DFT results

Formula, Symmetry, Case, Functional, Phonon thermal conductivity [W m-1 K-1], Lattice thermal conductivity κ_pure of isotopically pure material [W m-1 K-1], Lattice thermal conductivity at a grain size of 100 nm [W m-1 K-1], Phonon thermal diffusivity [mm²/s], ρc_v [MJ/(m³ K)], C_v-weighted anharmonic phonon linewidth as % of frequency
orthorhombic MgFeCrO4, Imma, at 600 K, r2SCAN+U, 14, 14, 7.9, 3.8, 3.59, 2.1
trigonal VBr2, P-3m1, at 300 K, r2SCAN+U+rVV10, 9.6, 9.8, 6.7, 6.3, 1.54, 0.72